Simulation summary

orthorhombic Ta2O5 (ditantalum pentoxide) in Cmmm, Re substitutional on Ta, 1 of 8 replaced | HSE06 (remark: doubtful: it includes the strain energy of another functional's geometry) | substitution energy E_sub 6.09 eV
tetragonal ScAg8 in I4/mmm | BLYP | formation energy per atom -0.07 eV per atom
monoclinic Cu6V2S4TeSe3 in Cm | r2SCAN | mean Te–neighbor distance (4 nearest neighbors) 2.554 angstrom | mean Se–neighbor distance (4 nearest neighbors) 2.399 angstrom
orthorhombic V2WGe6 in C222 | MACE-MPA-0 (machine-learned potential) | formation energy per atom -0.10 eV per atom